Simulation summary

PET-OMat-S+D3(BJ) (machine-learned potential) gives monoclinic Bi₄S₃Te₃ [Cm, no. 8] ((0001) in-plane biaxial strain of -3%) a volume of 28.6 Å^3/atom.
DFT-PBEsol predicts that Co3NiCu2 [P4mm] (+1% biaxial strain in the (001) plane, other dimensions held) has an average nearest-neighbour interatomic distance of 2.445 Å, a shortest Cu nearest-neighbour distance of 2.483 Å and a distance from Cu to its farthest first-shell neighbor of 2.552 Å.